Simulation summary

crystal; system; theory; remark; apparent barrier (transition state vs. separated reactants) [eV]; E_TS − E_IS, with the adsorbed state as initial state (IS) [eV]
SiOCH, modeled as methylated amorphous SiO2 with 2.8 Si-CH3 and 1.4 OH per nm²; "reaction [C8H18O3P]* + Ru(tmm)(CO)3 → [C8H18O3P]Ru(tmm)(CO)2* + CO (Ru(tmm)(CO)3 = tricarbonyl(trimethylenemethane)ruthenium) at a full inhibitor layer of octylphosphonic acid (bound by OctPO3H2 + OH* → PC8H18O3* + H2O; 0.7 per nm²), surface cell area 1.45 nm²"; r²SCAN+rVV10; "not checked against measurements; an unconfirmed saddle; one patch of a glass that a learned potential made; the slab may have a lower form"; 1.35; 1.98